Relaxed structures from a DFT study of the aqueous cleavage of the Si-N bond of Si(NH2)2(OH)-NH2 (a cluster model of silicon nitride) by water (helped by H3PO4); 3 further explicit waters

They can include metastable forms and fragments. Learned potentials proposed many of the starting structures.

An intermediate (18 H, 3 N, 9 O, 1 P and 1 Si atoms, singlet), relaxed in B3LYP-D4 in a continuum of water:
32
pbc="F F F"
N 1.314 1.273 -1.592
Si -0.335 0.276 -1.755
N 0.655 -1.257 -1.42
O -0.551 0.624 -3.351
N -1.913 -0.826 -1.805
O -1.93 0.291 2.988
O 0.773 -1.438 1.247
P 1.592 -0.278 1.836
O 2.59 -0.935 2.954
O 2.448 0.392 0.773
O 0.757 0.698 2.657
O -1.871 -1.758 0.974
O 0.16 2.802 1.129
O -1.022 1.072 -0.509
H 1.997 1.092 -2.336
H 1.15 2.286 -1.596
H 1.613 -1.225 -1.785
H 0.745 -1.396 -0.355
H 0.071 1.213 -3.801
H -2.744 -0.251 -1.98
H -1.91 -1.555 -2.526
H 0.242 -2.119 -1.794
H -2.108 -0.413 2.333
H -2.057 -1.282 -0.883
H 1.788 1.039 -0.679
H -0.558 1.765 0.037
H -2.117 -2.652 1.255
H -0.892 -1.685 1.147
H -0.506 3.344 1.577
H -0.956 0.436 2.897
H 3.173 -1.615 2.579
H 0.402 2.084 1.781
